First-principles data

monoclinic GaTe [C2/m], N on Te's site, site 4i at 0.34 0 0.32, in the growth that favours it most
functional: r2SCAN+rVV10 with HSE06 band edges
defect formation energy E^f for a mid-gap Fermi level: 1.76 eV

B4 Sc1(111) surface [P4/mbm], terminated by a half-occupied layer of Sc over 2 B
functional: DFT (r2SCAN)
average surface stress (f_xx + f_yy)/2 (positive in tension): 1.3 N/m

Sb1.875In0.125S3 [Pnma], random alloy
functional: r2SCAN+rVV10
heat of formation: -0.33 eV atom⁻¹

LaTe3 [Cmcm], (010) surface, ending in 2 Te over La
functional: r2SCAN+rVV10
outward displacement of the outermost Te atoms relative to the slab centre: 0.00 angstrom

bixbyite indium oxide [Ia-3], vacancy–vacancy complex (V_{In}–V_{O})
functional: PBE0
remark: the host may rearrange around v_In–v_O(+3); the host may rearrange around v_In(+1)
pairing energy for (V_{In}-V_{O})^{3+} formed from V_{In}^{+} + V_{O}^{2+} (> 0 is attractive): 0.83 eV

Heusler Co2TaGa(111) surface, terminated by Ga over Co and, on the other side, terminated by Co over Ta
functional: DFT (r2SCAN)
average surface energy: 2.80 J/m^2
azimuthally averaged mean surface stress (tensile > 0): 1.4 N/m

Ca2 O8 Ti3(110) surface [C2/m], terminated by O over O and CaTi
functional: DFT (r2SCAN)
outward displacement of the outermost O atoms relative to the slab centre: -0.13 angstrom

β-vanadium pentoxide, interstitial Li atom
functional: r2SCAN+rVV10 with HSE06 band edges
remark: further charges may be stable
number of unpaired electrons (q = +1): 0.00
number of unpaired electrons (q = 0): 1

F6 Ge2 Mn1(001) surface [C2/c], terminated by F over GeF2
functional: r2SCAN+U
outward displacement of the outermost F atoms relative to the slab centre: -0.16 angstrom

Pb2NbO2(SeO3)2Cl [P21], N on O's site, site 2a at 0.44 0.22 0.37, in the growth that favours it most
functional: r2SCAN with HSE06 band edges
remark: further charges may be stable
charge-state +3 formation energy (E_F at the VB maximum): 0.13 eV
charge-state +2 formation energy (E_F at the VB maximum): 1.62 eV
charge-state +1 formation energy (E_F at the VB maximum): 3.37 eV
charge-state 0 formation energy (E_F at the VB maximum): 4.21 eV
charge-state -1 formation energy (E_F at the VB maximum): 5.62 eV

HfO2 [Pca21], Sr on Hf's site
functional: hybrid DFT (HSE06)
total magnetic moment in charge state 0: 0 μB
total magnetic moment in charge state -2: 0 μB

Bi1.25Sb0.75S3 [Pnma], randomly substituted solid solution
functional: r2SCAN+rVV10
mean Bi–S NN distance: 2.75 angstrom
mean Sb–S NN distance: 2.66 angstrom